First-principles data

In2Ba3O4S2 (I4/mmm); DFT (r2SCAN); field gradient Vzz (In): 5.30 ×10²¹ V/m²; field gradient's asymmetry (In): 0.00; quadrupole coupling size (In): 98.9 MHz; highest NQR line (In): 16.5 MHz; field gradient Vzz (O): 10.3 ×10²¹ V/m²; field gradient's asymmetry (O): 0.31
EuSr2Te3 (P-3m1); r2SCAN+rVV10; energy above hull: 5 meV/atom; cohesive energy: 4.31 eV/atom; density: 5.42 g/cm³; formation energy with spin-orbit coupling: -2.003 eV/atom
C12H26Br2N2O2 (P-1); r2SCAN+rVV10; shear modulus: 6.7 GPa; Young's modulus: 17.2 GPa; Poisson ratio: 0.28; density: 1.71 g/cm³; hydrostatic bulk modulus: 11.0 GPa; universal anisotropy index: 2.1
AgTbBaTe3 (Cmcm); r2SCAN+rVV10; elastic constant (C11): 80.5 GPa; elastic constant (C12): 30.6 GPa; elastic constant (C13): 19.7 GPa; elastic constant (C22): 58.6 GPa; elastic constant (C23): 24.6 GPa; elastic constant (C33): 79.5 GPa